{"formula": "UAs", "sg": "Pm-3m", "case": "neutral U vacancy, 32-atom cell, As-rich", "xc": "r²SCAN", "formation energy [eV]": -0.4}
{"formula": "zirconium tungsten molybdenum sulfide Zr2WMoS8", "sg": "Pmm2, #25", "case": "neutral sulfur vacancy (next to 1 W and 2 Zr), relative to the pure elements, supercell of 24 atoms", "xc": "PET-MAD-S 1.6 (machine-learned potential)", "remark": "doubtful: it includes the strain energy of another functional's geometry", "formation energy [eV]": 2.8}